InGaZnO4 in the amorphous state, In atom (bonded to 5 O; 2.80 Å from the defect) at an O vacancy holding two H (charge +2; as one H on metal and a hydroxyl; the missing O was bonded to 1 In and 2 Ga; nearest metals Ga at 1.9 Å, Ga at 2.1 Å, In at 2.3 Å, Zn at 2.9 Å and Zn at 3.1 Å); r2SCAN meta-GGA (remark: not checked against measurements; a learned potential made the glass; includes a lasting rearrangement of the glass; without the cell's charged background, about 0.2 eV higher per unit of positive charge; with the core hole its sign may differ); initial-state In 1s core-level shift (CLS) from the mean In binding energy in the defect-free film: 0.26 eV; initial-state ΔBE(In 1s) vs. the same atom without the defect: 0.00 eV